Calculated properties

Calculations on Pd impurity at the Sigma 3 (112) symmetric tilt boundary about [1-10] in bcc Mo (1 solute atom per 0.73 nm²) with PBEsol (remark: only its sign in r2SCAN was checked against measurements) yield a free-surface minus interface segregation energy per solute atom (Rice-Wang, negative = embrittling), with the solute at its as-cleaved surface site of -0.82 eV.
With r²SCAN + T-matrix and Boltzmann transport, we obtain for a vacancy on C's site in 4H-SiC (4H structure, k site of the C sublattice, defect charge +2, 1e20 defects per cm³, BTE-RTA at 300 K, phonon-carrier scattering excluded) (remark: this method missed its lab check on dopants that give free carriers; the defect's scattering is probably a little low; a lower structure may have been missed; this charge state may not be the stable one) a frequency at which the cumulative κL reaches 50% of its total of 2.6 THz and a phonon mean free path Λ corresponding to a normalized cumulative thermal conductivity of 50% of 1700 nm.
Calculations on a freestanding (001)-oriented HfO2 thin film 6 cation layers thick, cut from the ferroelectric orthorhombic Pca2_1 phase (c as the polar axis, biaxial strain of -1.5%, OH⁻/H⁺ adsorbed on the positive/negative polar surfaces, 1 each per 25 Å²) with LDA on r²SCAN+rVV10 geometries (remark: not checked against measurements; sensitive to the arrangement of H) yield a vacuum level (VL) offset of the +P face with respect to the −P face of -0.34 eV.
With rev-vdW-DF2, we obtain for cyclo[CCHCHCHCHCH]* → cyclo[CCCHCHCHCH]* + H* on Si-terminated C54-TiSi2(111) (remark: this method missed its lab check) an Ea from the adsorbed reactant of 1.25 eV.
With HSE06 on r²SCAN geometries, we obtain for the 24 Ga atoms in a-InGaZnO4 at a low density of 5.53 g/cm³ (defect-free, melt-quenched sample 1) (remark: such values missed their lab check; a learned potential made the glass) an all-site mean magnitude of C_Q (eQV_zz/h) for ⁷¹Ga of 16.1 MHz, a ⟨abs(C_Q)⟩ of ⁷¹Ga over the 20 sites with 4 Ga–O bonds each of 15.8 MHz and a ⟨abs(C_Q)⟩ of ⁷¹Ga over the 4 sites with 5 Ga–O bonds each of 17.6 MHz.
With RPBE + defect scattering theory, we obtain for a Hf atom occupying an Al lattice site (Hf(Al)) in NiAl [Pm-3m, #221] (remark: not checked against measurements) a dρ_0/dc (c → 0) of 6.18 μΩ cm per at.%.
Calculations on the reaction C4H9S* → C4H8 + SH* at a full inhibitor layer of butanethiol (bound by BuSH + OH* → C4H9S* + H2O; 4.1 per nm²) on native oxide of molybdenum, modeled as amorphous MoO3 with 4.1 OH per nm² (cell footprint 1.46 nm²) with transition-state theory on r²SCAN+rVV10 (remark: this method missed its lab check on layers' densities and losses; may be too low, as electrons probably enter the slab's coarsely sampled conduction band; one patch of a glass that a learned potential made) yield a −kB d ln k_des/d(1/T) of the gaseous product at 250 °C of 0.51 eV, a log10 of the pre-exponential factor for product desorption in s⁻¹ at 250 °C of 16.2 and a lg(k_des/s⁻¹) for gaseous product desorption, T = 250 °C of 11.3.
With r2SCAN, we obtain for Co on W's site at the top of the slip by 1/2[11-1] on (112) in W [Im-3m] (remark: not checked against measurements; the reference site may not be converged) an E_seg at the site nearest the fault plane, negative for binding of -0.797 eV.
Calculations on the pre-reaction complex for the gas-phase abstraction reaction RhCl(PF3)2 + CH3 → Rh(PF3)2 + CH3Cl (in the doublet electronic state) with PBE0-D3(BJ)//ωB97X-D3(BJ) (remark: not checked against measurements) yield a H − H(separated reactants) at 298 K of -109.1 kJ/mol.
Calculations on a top Ga atom (originally bonded to 3 N and 2 Cl) carrying 1 hfac (the surface has 1 Cl fewer) on GaN(0001), with three Cl for every four top Ga atoms (simulation cell with a 1.05 nm² cross-section parallel to the surface) with r²SCAN+rVV10 (remark: the polar slab has an unscreened field) yield a Bader atomic charge of Ga of 1.78 e, a Q_Bader(ligands, total) of -0.77 e, an outward displacement of the Ga atom of -0.08 Å, a shortest gallium–surface bond length of 1.93 Å and a number of unbroken bonds between the Ga atom and the surface of 3.
With LAK + defect scattering theory, we obtain for off-center Cl on Mo's site in Mo3Si [Pm-3n] (remark: not checked against measurements) a dρ_0/dc (c → 0) of 18.8 μΩ cm per at.%.
Calculations on the gas-phase reaction YCl3(NH2Me) → YCl3 + MeNH2 with ωB97M(2)//PBE0-D3(BJ) (remark: not checked against measurements) yield a bond strength as the dissociation enthalpy at T = 298 K of 157.4 kJ/mol.
With ωB97M-V/SMD//B3LYP-D4 with no outer waters, we obtain for the aqueous conversion of [Cu(C7H5O2)(H2O)5]⁺ (octahedral, doublet, ligand bound by 1 carboxyl O) to [Cu(C7H5O2)(H2O)3]⁺ (square pyramidal, doublet, ligand bound by 2 carboxyl O) (balanced by liquid water; ligand, in any protonation state: benzoate) (remark: not checked against measurements) a standard Gibbs free energy change at 25 °C of 4.2 kJ/mol.
Calculations on Cl-adsorbed Cu(110) (θ = 2.8 Cl/nm², initially adsorbate-free surface) (simulation cell with a 0.72 nm² cross-section parallel to the surface) with r²SCAN+rVV10 yield a broken back-bond count per simulation cell of 0.0.
With HSE06 ΔSCF on r²SCAN+rVV10 geometries, we obtain for a surface O atom (bonded to H and Si, and to Al of the adsorbate; donating an H bond to O; 0.1 Å below the adsorbate-free surface's top heavy atom) beside intact adsorbed AlBr3 on α-cristobalite SiO2(101) with 4.9 single silanols per nm² (coverage 0.61 per nm²) (remark: its lab check passed, but had no case like this) an O 1s BE (vs. E_vac of the adsorbate-free surface, one-point calibration to experiment) of 539.91 eV and a ΔBE(O 1s) vs. the substrate peak of 1.96 eV.
With PBE0-D3(BJ)/SMD//B3LYP-D4, we obtain for the aqueous cleavage of the Al-N bond of [Al(OH)3-NH2]⁻ (a cluster model of AlN in an alkali) by HF2⁻ (3 further explicit waters, etchant at 1 mol/L, a path on which the metal first binds the new group) (remark: this method missed its lab check; the change with temperature is unreliable; continuum solvation is poor at so high a charge; the metal has fewer neighbors than in many solids, so may react far more easily than its film; the metal may hold too few waters; ωB97M-V's barriers on metals are below measured ones) a log10(k_Eyring/s⁻¹) per bond at 80 °C with 1 mol/L etchant of 10.0.
Calculations on a vacancy on O's site in β-Ga2O3 (4-fold coordinated O site, charge state 0, defect density 1e20 cm^-3) with HSE06 (partly with r²SCAN force constants) + T-matrix and Boltzmann transport (remark: the same calculation in r2SCAN missed its lab check; a lower structure may have been missed; this charge state may not be the stable one) yield a defect contribution to the mean phonon scattering rate at 1.5 THz of 5.9 ns⁻¹, a defect contribution to the mean phonon scattering rate at 2 THz of 56 ns⁻¹, a defect contribution to the mean phonon scattering rate at 3 THz of 94 ns⁻¹, a defect contribution to the mean phonon scattering rate at 4 THz of 67 ns⁻¹ and a defect contribution to the mean phonon scattering rate at 6 THz of 52 ns⁻¹.
With r2SCAN, we obtain for an extra Co atom in borosilicate glass with four B to 15 Si (charge state q = 0, lowest-energy site per supercell, averaged over supercells) (remark: this method missed its lab check; the glass is a bond-switching model) a distance from Co to its nearest neighbor of 1.79 Å.
Calculations on bis(tert-butylimido)bis(dimethylamido)molybdenum adsorbed on a full inhibitor layer of butanethiol (bound by BuSH → C4H9S* + ½ H2; 5.6 per nm²) on clean TiN(100) (1.78 nm² supercell, gas pressure 10 Pa) with transition-state theory on r²SCAN+rVV10 (remark: not checked against measurements; the reference layer relaxed to a lower form; with estimated vibrations) yield a log10 θ_mol,eq (fractional, non-reactive) at 250 °C of -11.0.
With r²SCAN+rVV10, we obtain for a freestanding (100)-oriented Hf0.5Zr0.5O2 thin film 6 cation layers thick, cut from the ferroelectric orthorhombic Pca2_1 phase (polar axis c, Hf and Zr in alternate planes, 1×2 cell, bare, doped with 2 Gd for Hf and 1 O vacancy per 51 Å² cell, dopants in the outermost cation layer at the face with the lower vacuum level before doping) (remark: not checked against measurements; the doped film is only metastable) a dopant solution energy (bixbyite Gd2O3 consumed, monoclinic HfO2 formed) of 0.033 eV per Gd and a change in vacuum level difference upon doping (initially higher-E_vac face minus initially lower-E_vac face) of 1.32 eV.
With LAK, we obtain for Ca2Pd2Cd [Immm] (r2SCAN structure, axes a < b < c) a ⟨vF⟩ of 7.85 ×10⁵ m/s.
With RPBE//rev-vdW-DF2, we obtain for *CH3C(CH3)N + *O → *CH3C(CH2)N + *OH on Ni(111) (remark: not checked against measurements) a ΔEr (each adsorbed species calculated separately) of 0.57 eV.
With optB88-vdW//rev-vdW-DF2, we obtain for surface-bound CH3C on the (111) facet of rhodium (1.01 nm² of surface per periodic cell) an average formation energy per adsorbate at a coverage of 1.0 nm⁻², relative to gas-phase CH4 and H2 of 0.89 eV, an average formation energy per adsorbate at a coverage of 4.0 nm⁻², relative to gas-phase CH4 and H2 of 0.93 eV, an average formation energy per adsorbate at a coverage of 5.0 nm⁻², relative to gas-phase CH4 and H2 of 0.94 eV, an average formation energy per adsorbate at a coverage of 6.0 nm⁻², relative to gas-phase CH4 and H2 of 0.95 eV, an average formation energy per adsorbate at a coverage of 7.0 nm⁻², relative to gas-phase CH4 and H2 of 0.99 eV and an average formation energy per adsorbate at a coverage of 7.9 nm⁻², relative to gas-phase CH4 and H2 of 1.04 eV.
With vdW-DF2, we obtain for SiH4/ZrN(100), clean surface (adsorbed without dissociation, 0.73/nm²) (remark: the same calculation in r2SCAN+rVV10 missed its lab check) a ΔE_ads (negative means binding) of -0.38 eV.